| Formula | Space group | Theory | Result |
|---|---|---|---|
| Ba<sub>2</sub>Mn<sub>2</sub>Bi<sub>2</sub>O | P6<sub>3</sub>/mmc | r²SCAN+rVV10 shifted to the HSE06 gap | long-wavelength index of refraction 3.20; ε<sub>inf</sub> 10.2; real part of the complex refractive index at 589 nm 4.10; optical anisotropy Δn in the long-wavelength limit 0.435; double refraction for 589 nm light 1.382; E<sub>onset</sub> (direct absorption, α = 1/μm) 1.53 eV |
| NaPuGe2Br8 | P2/m | r²SCAN+rVV10 | electron effective mass along [010] 6.9 m0 |
| Ca6Mg5Ga | Immm | r²SCAN | hyperbolic bandwidth 0.00 eV; average interband ε₂ between 800 and 2500 nm 16 |
| YPt<sub>2</sub>Si<sub>2</sub> | Fmmm | r²SCAN | density of states at the Fermi energy including spin-orbit interaction 0.37 per eV per atom; cohesion energy calculated with SO coupling 5.82 eV per atom |
| Li<sub>4</sub>HgAs<sub>2</sub> | R-3m | r²SCAN | average Li Bader charge 0.87 e; average Hg Bader charge -0.10 e; average As Bader charge -1.69 e |
| Y<sub>4</sub>CSe<sub>3</sub> | I4/mmm | r²SCAN | bare Drude plasma energy 4.27 eV; lowest unscreened intraband plasma energy over electric-field directions 3.48 eV; lowest plasmon frequency 1.63 eV; transparency bandwidth above the plasmon resonance 0.00 eV; solar absorptance of an opaque sample 57 %; T<sub>lum</sub> (film thickness 10 nm) 64 % |
| YIrCuSi2 | I-4m2 | r²SCAN | average Y Bader charge 1.75 e; average Ir Bader charge -1.93 e; average Cu Bader charge -0.14 e; average Si Bader charge 0.16 e |
| MoFeSb | F-43m | r²SCAN | total magnetic moment per atom 0.31 μ_B/atom |
| Sr<sub>2</sub>NiZn | R3m | r²SCAN+rVV10 | elastic constant C<sub>11</sub> 56.5 GPa; elastic constant C<sub>12</sub> 26.0 GPa; elastic constant C<sub>13</sub> 12.0 GPa; elastic constant C<sub>33</sub> 35.3 GPa; elastic constant C<sub>44</sub> 6.1 GPa; elastic constant C<sub>14</sub> 2.4 GPa |
| Zr<sub>2</sub>IrAu | P4/mmm | r²SCAN | ε″ (interband, 3 eV) 9.9; ε″ (interband, 5 eV) 12 |
| VPdB | Cmcm | r²SCAN | principal EFG component V<sub>zz</sub> at the V site 2.20 ×10²¹ V/m²; EFG asymmetry parameter η at the V site 0.26; abs(C<sub>Q</sub>) for V 2.76 MHz; highest V NQR frequency 0.588 MHz; principal EFG component V<sub>zz</sub> at the Pd site -3.81 ×10²¹ V/m²; EFG asymmetry parameter η at the Pd site 0.06 |
| CsRb<sub>2</sub>Sn<sub>2</sub>F<sub>7</sub> | C2/m | r²SCAN | hole effective mass along b 1.2 m0; hole effective mass at 2° from the a axis 1.2 m0; effective hole mass along a direction tilted 2° from the normal to the a–b plane 3.1 m0 |